{"formula": "BrCs₂I₅U", "sg": "I4mm", "xc": "rMS-RPBEl", "remark": "doubtful: it includes the strain energy of another functional's geometry", "formation energy [eV per atom]": -1.20}
{"formula": "lanthanum aluminum oxide (LaAlO₃)", "sg": "Imma", "xc": "HSE", "formation energy [eV per atom]": -3.44, "observed": "LaAlO3 (perovskite, R-3c): formation enthalpy -1801.6 kJ/mol (298 K)"}
{"formula": "Se₆TaTe₂W₃", "sg": "Pmm2", "xc": "r2SCAN-L", "remark": "doubtful: it includes the strain energy of another functional's geometry", "formation energy [eV per atom]": -0.50}
{"formula": "Se₂TeY₂", "sg": "Immm", "xc": "WC", "remark": "doubtful: it includes the strain energy of another functional's geometry", "formation energy [eV per atom]": -1.74}
{"formula": "Hg₄Mg₂S₂SeTe₃", "sg": "Cm", "xc": "DFT-LDA", "remark": "doubtful: it includes the strain energy of another functional's geometry", "formation energy [eV per atom]": -0.54}
{"formula": "Ag2Al2SSe3", "sg": "C2", "xc": "GGA-PBEsol", "formation energy [eV per atom]": -0.62}
{"formula": "Ag₂AuNTe₄", "sg": "P-42₁m", "xc": "DFT-LDA", "formation energy [eV per atom]": 0.32}
{"formula": "RhRuZr₄", "sg": "P4/mmm", "xc": "DFT-LDA", "remark": "doubtful: it includes the strain energy of another functional's geometry", "formation energy [eV per atom]": -0.47}
{"formula": "HfPt₂", "sg": "I4/mmm", "xc": "HSE", "remark": "doubtful: it includes the strain energy of another functional's geometry", "formation energy [eV per atom]": -1.20}
{"formula": "Ga₂Mn₂Se₅", "sg": "P-3m1", "xc": "optB86b-vdW", "remark": "not the ground state; doubtful: it includes the strain energy of another functional's geometry", "formation energy [eV per atom]": -0.44}
{"formula": "MnO₈Pt₃", "sg": "R-3m", "xc": "optB88-vdW", "remark": "not the ground state; doubtful: it includes the strain energy of another functional's geometry", "formation energy [eV per atom]": -0.99}
{"formula": "indium monobismuthide (InBi)", "sg": "P-6m2", "xc": "DFT-LDA", "remark": "doubtful: it includes the strain energy of another functional's geometry", "formation energy [eV per atom]": 0.07}
{"formula": "Ba3Sr5Ca2Zn2", "sg": "Imm2", "xc": "HSE", "formation energy [eV per atom]": -0.04}
{"formula": "HfO₈Ti₃", "sg": "Immm", "xc": "r²SCAN", "formation energy [eV per atom]": -3.41}
{"formula": "Br₁₂GePb₄Sn", "sg": "C2/m", "xc": "rVV10", "formation energy [eV per atom]": -1.10}
{"formula": "CaNi3", "sg": "R-3m", "xc": "GGA-PBEsol", "formation energy [eV per atom]": -0.15}
{"formula": "PtPdTe3S", "sg": "P3m1", "xc": "r2SCAN+D3(BJ)", "formation energy [eV per atom]": -0.36}
{"formula": "Mg₂O₅SrZn₂", "sg": "C2/m", "xc": "DFT-LDA", "remark": "doubtful: it includes the strain energy of another functional's geometry", "formation energy [eV per atom]": -2.52}
{"formula": "Pt2Ni3GeSi3", "sg": "Amm2", "xc": "GGA-PBEsol", "formation energy [eV per atom]": -0.46}
{"formula": "TaMoN", "sg": "P4/nmm", "xc": "HSE", "remark": "doubtful: it includes the strain energy of another functional's geometry", "formation energy [eV per atom]": -0.86}
{"formula": "Br₃Ca₂CdSb", "sg": "P4/mmm", "xc": "GGA-PBEsol", "formation energy [eV per atom]": -1.39}
{"formula": "SrSnS2", "sg": "P21/m", "xc": "optB86b-vdW", "remark": "doubtful: it includes the strain energy of another functional's geometry", "formation energy [eV per atom]": -1.46}
{"formula": "C₅NbTa₂V₂", "sg": "I4/mmm", "xc": "GGA-PBEsol", "formation energy [eV per atom]": -0.56}
{"formula": "AsBa₃Be₃H₃P₂", "sg": "R3", "xc": "SCAN+rVV10", "formation energy [eV per atom]": -0.83}
{"formula": "Hf2PdCu2", "sg": "P4/mbm", "xc": "r2SCAN+SOC", "remark": "doubtful: it includes the strain energy of another functional's geometry", "formation energy [eV per atom]": -0.33}
{"formula": "Ag₂Au₆Zn₃", "sg": "C2/m", "xc": "r²SCAN", "formation energy [eV per atom]": -0.14}
{"formula": "FeNi2", "sg": "I4/mmm", "xc": "WC", "remark": "doubtful: it includes the strain energy of another functional's geometry", "formation energy [eV per atom]": -0.05}
{"formula": "C₄CrMo₂N₂Nb₃", "sg": "C2/m", "xc": "HSE", "remark": "not the ground state; doubtful", "formation energy [eV per atom]": -0.18}
{"formula": "Ca₆Cl₆OS₂", "sg": "P-31m", "xc": "rev-vdW-DF2", "remark": "doubtful: it includes the strain energy of another functional's geometry", "formation energy [eV per atom]": -2.54}
{"formula": "Ti2Ni2Al", "sg": "P4/mbm", "xc": "r²SCAN", "formation energy [eV per atom]": -0.54}
{"formula": "CdSn2O2Br2", "sg": "C2/m", "case": "sheet, 1 layer", "xc": "HSE", "remark": "doubtful: it includes the strain energy of another functional's geometry", "formation energy [eV per atom]": -1.12}
{"formula": "Ga5AlAs2Sb4", "sg": "Pm", "xc": "SG4", "formation energy [eV per atom]": -0.12}